* titanium orthosilicate (TiSiO4) [F-43m, No. 216], +2.4% shear strain between [110] and [001]: PBE E_strain 1.269 meV atom⁻¹, shear stress τ 0.829 GPa